| formula | space group | functional | result |
|---|---|---|---|
| TlHgF2 (thallium mercury fluoride) | C2/m, no. 12 | HSE06 | theoretical energy band gap 2.67 eV |
| TaMoAs2 (tantalum molybdenum arsenide) | P-6m2, no. 187 | phonons alone in r2SCAN, at 300 K | electron MFP at 300 K from r²SCAN 6.4 nm |